crystal	system	method	remark	migration energy of the P–vacancy pair on Ir sites along [$\bar{1}$01] [eV]	migration energy of the P–vacancy pair on Ir sites along [1$\bar{2}$1] [eV]	P interstitial/interstitialcy migration energy, [$\bar{1}$01] direction [eV]	P interstitial/interstitialcy migration energy, [1$\bar{2}$1] direction [eV]
boundary diffusion of P along the commensurate (coincidence) Ir(111)/3C-SiC(111) interface, Si termination	4:3 coincidence cell, rotation angle 30°, SiC strained by 1.9% and 1.9%	r2SCAN meta-GGA	this method missed its lab check; an idealized interface	2.07	2.07	1.44	1.44